* La2Ni4IrSn3 (space group P-4m2): r²SCAN mean Bader basin volume (La) 21.7 Å³, mean Bader basin volume (Ni) 15.7 Å³, mean Bader basin volume (Ir) 23.0 Å³, mean Bader basin volume (Sn) 21.8 Å³
* Ir5Cr (space group P-62m, no. 189): r²SCAN mean Bader basin volume (Cr) 8.9 Å³, mean Bader basin volume (Ir) 14.9 Å³
* Ni4Ti3Sb4 (space group I-42m, no. 121): r²SCAN mean Bader basin volume (Ti) 10.7 Å³, mean Bader basin volume (Ni) 15.9 Å³, mean Bader basin volume (Sb) 26.2 Å³
* Au3Sr2Ba2 (space group I213, no. 199): r²SCAN mean Bader basin volume (Ba) 29.9 Å³, mean Bader basin volume (Sr) 22.6 Å³, mean Bader basin volume (Au) 44.9 Å³